Calculated properties

trigonal TiWCN (No. 143), under 10 GPa / PET-OMat-S (machine-learned potential) / volume per atom: 10.5 Å3/atom
tetragonal lithium indium oxide (LiInO2) (No. 92) / mBJ / conduction-band effective mass: 0.49 m_e
trigonal TaCrRu2N4 (No. 156) / SevenNet-l3i5 (machine-learned potential) (remark: without LO-TO splitting) / highest optical phonon frequency at Γ: 681 cm⁻¹
rhombohedral LiCoOSe (No. 160), under 6 GPa / GW (G0W0 from PBE) / calculated smallest direct gap: 0.961 eV
monoclinic TaNbAs2P2 (No. 8), under uniaxial strain of +3% in the [001] direction / SevenNet-0 (machine-learned potential) / volume per atom: 17.6 Å3/atom
LaVSe4 (P-6m2) / PBE+D3(BJ) / electron spin polarization in an energy window around EF: 99.55 % / maximum spin magnetic moment on a single atom: 1.903 Bohr magnetons
cubic IrAl2 (No. 225) / MACE-MPA-0 (machine-learned potential) / lowest Γ-point phonon frequency excluding acoustic modes (imaginary reported as negative): 221.3 cm⁻¹
hexagonal CuCd4As3 (No. 187) / GGA-PBEsol / E_form: 0.14 eV per atom
LaLuSe3 (P21/m) / GGA-PBE / density: 6.066 g/cm³ / mean nearest-neighbor separation: 2.817 Å / b-axis length: 4.237 Å / cell parameter along the c axis: 10.51 Å / average first-shell bond length around the Se site: 2.983 Å
T2-MgAl2C2, (11-20) plane strained biaxially by -0.8% / LDA / conduction-band effective mass: 0.37 m_e
rhombohedral Cd4MnSe5 (No. 160) / r²SCAN / calculated E_gap: 0.59 eV
cubic germanium dioxide (GeO2) (No. 225) / r²SCAN (remark: doubtful: it includes the strain energy of another functional's geometry) / E_form: -1.05 eV per atom [experiment: GeO2 (phase not stated): formation enthalpy = -580 kJ/mol (298 K)]
RuNi3N (C2/m) / PET-OMat-S (machine-learned potential) / lowest Γ-point phonon frequency excluding acoustic modes (imaginary reported as negative): 75.87 cm⁻¹
cinnabar-type mercuric oxide / PBE+D3(BJ) / E_form: -0.34 eV per atom [experiment: formation enthalpy = -90.5 kJ/mol (yellow, hexagonal)]
Mg2Co3Fe3C2 (P-4m2) / r²SCAN / calculated E_gap: 0.00 eV
rhombohedral NiFeOS (No. 160) / PET-OMat-S (machine-learned potential) (remark: doubtful: it relaxed to a cell whose proportions differ from the given one's by over 8%) / volume per atom: 13.0 Å3/atom
cubic zinc indium selenide (ZnIn2Se4) (No. 227) / PBE+D4 / E_form: -0.54 eV per atom
tetragonal RbLaAu4O8 (No. 82), (001) plane strained biaxially by -2.4% / GGA-PBEsol / out-of-plane strain normal to (001): 1.822 %
hexagonal Al4AsPTe3 (No. 187) / MACE-MPA-0 (machine-learned potential) (remark: without LO-TO splitting) / highest optical phonon frequency at Γ: 350 cm⁻¹
TiHf2NbSi4 (Pmmm) / GGA-PBE / density of states N(E) averaged over approximately EF ± 0.2 eV: 0.518 states/eV per atom
tetragonal Fe6GeSi (No. 123), (001) plane strained biaxially by -2% / PW91 / density of states N(E) averaged over approximately EF ± 0.2 eV: 0.755 states/eV per atom / electron spin polarization in an energy window around EF: -62.67 % / maximum spin magnetic moment on a single atom: 2.194 Bohr magnetons
tetragonal Na2Zn2O3 (No. 96), (100)-plane biaxial strain: +2%, cell clamped out of plane / LDA / conduction-band effective mass: 0.23 m_e
GeBi2S2Te2 (Imm2) / SevenNet-l3i5 (machine-learned potential) / E_form: -0.15 eV per atom
rhombohedral Y3AlN4 (No. 166), with the lattice vectors of Y3ScN4 / GGA-PBE / lowest Γ-point phonon frequency excluding acoustic modes (imaginary reported as negative): 38.71 cm⁻¹